First-principles data

formula; symmetry; case; functional; computed E_gap (HOMO-LUMO) [eV]
AsIn3NP; Cm, monoclinic; point defect O_P (site 1 of 2), substitution level 1/6; r²SCAN; 0.000
Hg4SSe3; Pmn21; As substituting for Se (site 1 of 2), 1 in 12; HSE; 0.000